α-quartz silica, Zr–Cu defect pair (Zr(Si)–Cuᵢ), charge +2, spin 1/2, about C1 symmetry, nucleus: O with 2 Si at 1.68 Å and 1 Cu at 1.92 Å, 1.92 Å from the atom with the most spin
functional: r2SCAN on HSE06 geometries
remark: in a test radical the isotropic part was over 25% off the all-electron value
isotropic hyperfine parameter a for ¹⁷O: -31.4 MHz
uniaxial hyperfine constant b of the oxygen-17 nucleus (A∥ = a + 2b): -10.5 MHz

bare monoclinic ZrO2(001), ordered monolayer of the amine C12H27N (R-NH2 → RNH2*, R = dodecyl)
functional: BEEF-vdW on rev-vdW-DF2 geometries
remark: not checked against measurements; the surface may rebuild to a lower form; a small difference, which magnifies errors; at one density or more, includes a rearrangement of the surface
grafting energy per additional molecule between grafting densities of 2.48 and 3.73 nm⁻² (negative = favourable): -1.7 eV

free-standing (-111) slab of monoclinic (P21/c) Hf₀.₅Zr₀.₅O₂ with 6 cation layers, Hf and Zr in alternate planes, with 2 H2O taken up on each face, doped with 1 Ge for Hf per 44 Å² cell, dopants in the second cation layer at the face with the higher vacuum level before doping
functional: PBEsol on r2SCAN+rVV10 geometries
remark: the same calculation in r2SCAN+rVV10 missed its lab check
segregation energy of germanium relative to the middle of the film, negative if favourable: -0.124 eV per Ge

SiH₃CH₃ adsorbed on the Si-terminated CoSi₂(111) surface pre-covered by 9.9 Cl nm⁻², 1.12 nm² surface supercell
functional: rev-vdW-DF2
remark: the surface itself rearranges; the layer has a lower arrangement that the search missed; may include a further rebuilding of the surface
C–H bond distance in the adsorbate: 1.10 Å
C–Si bond distance in the adsorbate: 1.88 Å
r_max(Si–H), adsorbate-internal bonds: 1.50 Å